Calculated properties

formula; symmetry; system; method; remark; result
single Co adatom on I-covered Pt(111) (θ_I = 0.25 ML); -; -; r2SCAN+rVV10; "this method missed its lab check on metal adatoms; the adatom is metastable, as it's lower once it enters or rearranges the surface; the slab's magnetism may be an artefact; the added element's arrangement is assumed"; adsorption energy referenced to the isolated gas-phase atom (negative if bound) -4.610 eV
reactant-side complex (gas-phase ligand exchange, SnCl2 + Al(C2H5)3 → Sn(C2H5)Cl + Al(C2H5)2Cl); -; in the singlet electronic state; PBE0-D3(BJ)//ωB97X-D3(BJ); not checked against measurements; enthalpy relative to the separated reactants at 298 K -60.7 kJ mol⁻¹
tetragonal IrO2; P42/mnm; Os-for-Ir substitution (Os_Ir), chemical-potential range limited by precipitation of the pure elements or by vacancies forming spontaneously, without other compounds as competing phases; PBEsol on r2SCAN geometries; not checked against measurements; "Os impurity formation energy in the Ir-rich limit, referenced to bulk Os -0.50 eV; Os impurity formation energy in the O-rich limit, referenced to bulk Os -3.16 eV"
gas-phase dissociation Se(OH)(OtBu) → Se(OtBu) + OH; -; -; r2SCAN-D4//ωB97X-D3(BJ); not checked against measurements; D_0 2.77 eV
amorphous indium-zinc oxide (1:1 In:Zn); -; "Zn atom (bonded to 4 O; 3.97 Å from the defect) at an O vacancy (charge +2; the missing O was bonded to 1 In and 2 Zn; nearest metals Zn at 2.0 Å, In at 2.1 Å, Zn at 2.4 Å, Zn at 3.4 Å and Zn at 3.4 Å)"; DFT (r2SCAN); "such values missed their lab check; a learned potential made the glass; includes a lasting rearrangement of the glass"; "⁶⁷Zn quadrupolar coupling constant C_Q 18.2 MHz; quadrupole asymmetry parameter η 0.37"
O vacancy near the SiO2/polar-GaN interfaces; -; 6.1 Å into the amorphous SiO2 from interface 1, the Ga face, (0001), of GaN against SiO2, total charge 0, reaction: Si-Si + a free H atom → Si• + H-Si, or a bridge of H; RPBE; "one path at one site in one model; the start was held apart, and is no minimum; not checked against measurements"; relative energy of the initial state, neutral site plus free H atom as reference 0.19 eV
Se at the Σ5 (210)[001] symmetric tilt grain boundary in bcc Mo; -; one solute atom per 0.89 nm²; DFT (r2SCAN); only its sign was checked against measurements; "Rice-Wang ΔW_sep per solute, no solute migration to a better surface site after cleavage (< 0 embrittling) -2.61 eV; segregation-induced change in ideal work of fracture per unit area, solute staying at its as-cleaved site -0.47 J m-2"
silanol-terminated SiO2(101) in the α-cristobalite structure, αOH = 4.9 OH/nm² (single silanols only); -; "reaction O-SiHCl2* + H2O → O-SiHCl(OH)* + HCl (co-reactant's ligand exchange; following O-H* + SiHCl3 → O-SiHCl2* + HCl; the grafted Si is bonded to one O of the surface), cell cross-section 1.63 nm² parallel to the surface"; transition-state theory on r2SCAN+rVV10; this method missed its lab check on barriers; "log₁₀ of the rate of crossing the barrier from the gas, per free site, in s⁻¹, at p = 1 Torr and T = 100 °C 3.1; log₁₀ of the rate of crossing the barrier from the gas, per free site, in s⁻¹, at p = 1 Torr and T = 200 °C 2.8; log₁₀ of the rate of crossing the barrier from the gas, per free site, in s⁻¹, at p = 1 Torr and T = 300 °C 2.7; log₁₀ of the rate of crossing the barrier from the gas, per free site, in s⁻¹, at p = 1 Torr and T = 400 °C 2.6; lg(k/s⁻¹), adsorbed state → TS, at 100 °C 6.0; lg(k/s⁻¹), adsorbed state → TS, at 200 °C 7.4"
reaction Ni(CH3CH(CH3)NC(CH3)NC(CH3)CH3)(iPr-amd)* → Ni(iPr-amd)* + CH3CH(CH3)NC(CH3)NC(CH3)CH3* on Al-terminated NiAl(100); -; iPr-amd: N,N'-diisopropylacetamidinate; optB88-vdW//rev-vdW-DF2; this method puts whole depositions too far uphill; reaction energy for separately adsorbed reactants and products -1.28 eV
B1-phase Zn0.67Mg0.33O with Al occupying 8.33% of the cation sites and 4.17% of the cation sites vacant for charge compensation; -; zero pressure, one Zn26Mg16Al4O48 SQS; DFT (LDA); the same calculation in HSE06 missed its lab check; calculated bandgap energy (counting any defect levels) 2.06 eV
amorphous Ga-Zn oxide (Ga:Zn = 2:1); -; Zn atom (bonded to 4 O at 1.90 to 2.09 Å), defect-free, quenched sample 4; DFT (r2SCAN); "such values missed their lab check; a learned potential made the glass"; "⁶⁷Zn quadrupolar coupling constant C_Q -20.8 MHz; quadrupole asymmetry parameter η 0.82"
perovskite BaZrO3 with 1 La for Ba and 1 Na for Ba in 8 formula units; -; lowest arrangement found, stress-free, space group P-4m2, pseudocubic axes a ≤ b ≤ c, single domain at 0 K and fixed strain; r2SCAN+rVV10 with PBEsol's Born charges and ε∞; this method missed its lab check; "average total (electronic + ionic) dielectric constant 50.9; εa(0) 45.9; static relative permittivity along the b axis 45.9; zero-frequency relative permittivity for E ∥ c 61.0"
Si0.5Ge0.5(100)-(2×1), with one Cl on each dimer atom; -; etch step (*Ge)(*Si)(*SiCl)GeCl + Cl(g) → (*Ge)(*SiCl)GeCl2 + *Si• (Cl• breaking the Ge-Si back bond, from the Ge side), at a site where one Ge atom starts bonded to Cl at 2.16, Si at 2.41, Si at 2.47, Ge at 2.44 Å, 1.22 nm² cell; transition-state theory on HSE06-D3(BJ)//r2SCAN+rVV10; "this method missed its lab check on barriers; one random arrangement of the alloy; other bonds change too; semilocal DFT tends to lower or remove radicals' barriers; the saddle may be that of another motion; without the halogen atom's spin-orbit coupling"; "log10 of the rate per vacant site in s⁻¹ for barrier crossing from the gas phase, 1 Torr and 250 °C 4.8; log10 of the rate per vacant site in s⁻¹ for barrier crossing from the gas phase, 1 Torr and 600 °C 4.4"
baddeleyite-type HfO2; -; Al–Nb defect pair (Al_Hf–Nb_Hf), charge -1, spin 1/2, about C1 symmetry, nucleus: Nb with 7 O at 2.02 to 2.25 Å, part of the defect and with the most spin; DD-PBE0 on HSE06 geometries; "transition-metal guests' couplings missed their lab check; the orbital term is left out, and may be large"; axial part (A∥ − A_iso)/2 of the niobium-93 hyperfine tensor 105 MHz
PH* decomposition into H* + P* on molybdenum/silicon-terminated tetragonal MoSi2(110); -; -; RPBE//rev-vdW-DF2; not checked against measurements; reaction energy for separately adsorbed reactants and products -0.69 eV
orthorhombic ordered Mg0.5Zn0.5O; Pmc21; Al-for-Mg substitution (Al_Mg), alloy with an ordered atomic arrangement; r2SCAN with HSE06 band edges; "a further charge may be stable; this method missed its lab check"; "maximum stable charge state 1 e; lowest stable charge state 0.00 e"